DFT results

Within r2SCAN+U+rVV10, Mn2PdCl8 (space group C2/m) is found to have a calculated least direct gap of 0.90 eV.
VP2O7 (space group P21, monoclinic) was studied in DFT-HSE06, where its calculated least direct gap equals 2.79 eV.